tetragonal Ta2Nb5 (I4/mmm) was studied in r2SCAN, where its DOS near E_F (about ±0.2 eV) equals 1.404 states/eV per atom.

orthorhombic SrCaRh2Zn (Imm2) was studied in LDA, where its DOS near E_F (about ±0.2 eV) equals 0.581 states/eV per atom.

tetragonal TiNiRu5 (P4/mmm) was studied in optB86b-vdW+SOC, where its DOS near E_F (about ±0.2 eV) equals 1.278 states/eV per atom.

monoclinic NiCo4Pd (P2/m) was studied in LDA, where its DOS near E_F (about ±0.2 eV) equals 0.934 states/eV per atom, its spin polarization ratio near the Fermi energy equals -64.77 % and its highest spin magnetic moment among all atomic sites equals 1.661 Bohr magnetons.

tetragonal Au3ZnGa2 (P4/mmm) (keeping the Ir3ZnGa2 lattice) was studied in N12, where its DOS near E_F (about ±0.2 eV) equals 0.207 states/eV per atom.

Within HSE06, tetragonal IrAgCu2 (P4/mmm) (at 2.5 GPa) is found to have a DOS near E_F (about ±0.2 eV) of 0.587 states/eV per atom and an avg. Fermi velocity v_F of 5.121 10⁵ m/s.

Within optPBE-vdW, orthorhombic Ti2VSi2Ge (Cmmm) is found to have a DOS near E_F (about ±0.2 eV) of 0.672 states/eV per atom.

rhombohedral ordered Sn0.125Ge0.125Si0.75 (R3) was studied in PBEsol, where its DOS near E_F (about ±0.2 eV) equals 0.178 states/eV per atom.

MgZrRu4 (F-43m) was studied in r2SCAN+rVV10, where its DOS near E_F (about ±0.2 eV) equals 1.056 states/eV per atom.

Within OFR2, cubic Lu3FeSb (Pm-3m) is found to have a DOS near E_F (about ±0.2 eV) of 1.019 states/eV per atom.

V3P (Pm-3n) was studied in r2SCAN+SOC (remark: doubtful: the average over energy may be far from the value at the Fermi level itself, and can even change the other way), where its DOS near E_F (about ±0.2 eV) equals 0.590 states/eV per atom.

orthorhombic HgSiTe (Pmmn) (keeping the HgSiSe lattice) was studied in PBEsol, where its DOS near E_F (about ±0.2 eV) equals 0.393 states/eV per atom.

hexagonal Cu3Rh (P63/mmc) was studied in PBEsol, where its DOS near E_F (about ±0.2 eV) equals 0.845 states/eV per atom.

MgPtPd2 (P4/mmm) was studied in PBEsol, where its DOS near E_F (about ±0.2 eV) equals 0.998 states/eV per atom and its avg. Fermi velocity v_F equals 3.729 10⁵ m/s.

Within HLE17, rhombohedral AuInSe2 (R3m) (keeping the TlInSe2 lattice) is found to have a DOS near E_F (about ±0.2 eV) of 0.264 states/eV per atom and an avg. Fermi velocity v_F of 3.236 10⁵ m/s.

tetragonal Hf4CoAg (P4/mmm) was studied in PBEsol, where its DOS near E_F (about ±0.2 eV) equals 0.616 states/eV per atom, its spin polarization ratio near the Fermi energy equals -12.51 %, its G_Hill equals 59.66 GPa, its E_Hill equals 155.9 GPa, its elastic constant C11 equals 227.1 GPa and its elastic constant C12 equals 81.81 GPa.

trigonal VMoN (P31m) (keeping the TiMoN lattice) was studied in vdW-DF-C09, where its DOS near E_F (about ±0.2 eV) equals 0.842 states/eV per atom.

Within LDA, orthorhombic Ni5Sb (Cmmm) is found to have a DOS near E_F (about ±0.2 eV) of 1.228 states/eV per atom.

monoclinic W5Ti3 (Pm) was studied in HSE06, where its DOS near E_F (about ±0.2 eV) equals 0.676 states/eV per atom.

VO2 (P63mc) was studied in PBEsol, where its DOS near E_F (about ±0.2 eV) equals 0.640 states/eV per atom, its spin polarization ratio near the Fermi energy equals 99.99 % and its highest spin magnetic moment among all atomic sites equals 1.130 Bohr magnetons.

Within rev-vdW-DF2, tetragonal Y3Hg2Ga (P4/mmm) (keeping the Y3Au2Ga lattice) is found to have a DOS near E_F (about ±0.2 eV) of 0.959 states/eV per atom.

monoclinic PdCu2 (C2/m) ([100] axis strained uniaxially by +1.2%) was studied in PBEsol, where its DOS near E_F (about ±0.2 eV) equals 0.367 states/eV per atom, its energy relative to the unstrained structure equals 0.635 meV/atom and its uniaxial stress (+ tensile, − compressive) equals 1.297 GPa.

Ta2MoCo (P4/mmm) was studied in BEEF-vdW, where its DOS near E_F (about ±0.2 eV) equals 0.815 states/eV per atom and its avg. Fermi velocity v_F equals 3.237 10⁵ m/s.

LaNiSb2 (P4/nmm) (+1% biaxial strain in the (110) plane) was studied in PBEsol, where its DOS near E_F (about ±0.2 eV) equals 0.671 states/eV per atom, its energy relative to the unstrained structure equals 1.887 meV/atom and its mean in-plane normal stress in the tension-positive convention equals 1.249 GPa.